DFT results

crystal & case & method & length of the In–I bond [Å] & min. In–water bond length [Å] & longest In–O(H2O) bond [Å] \\
\hline
[InI(H$_2$O)$_5$]2+ cation in aqueous media & octahedral structure, 2S + 1 = 1 & B3LYP-D4/C-PCM with no outer waters & 2.739 & 2.242 & 2.255 \\